First-principles data

At the DFT (r2SCAN) level, Zr3N2 (R-3c) shows an energy released on reaction with solid magnesium of 0.00 eV per Mg atom and a first-step mass gain due to Mg uptake of 0.0 %.